[DFT (LDA)] monoclinic In2GaAl3Sb6 (Cm): formation energy = -0.15 eV/atom